Computed values

compound, system, theory, remark, quadrupole coupling C_Q of ¹⁷O [MHz]
amorphous InGaZnO4 generated with a cooling rate of 270 K/ps, "O atom (bonded to 2 In and 2 Zn; 3.59 Å from the defect) at an O vacancy holding one H (charge +1; as H on metal; the missing O was bonded to 1 In and 3 Zn; nearest metals Zn at 1.9 Å, Zn at 2.3 Å, In at 2.6 Å, Zn at 2.9 Å and Ga at 3.2 Å)", LAK on r2SCAN geometries, such values missed their lab check; a learned potential made the glass; includes a lasting rearrangement of the glass, -1.82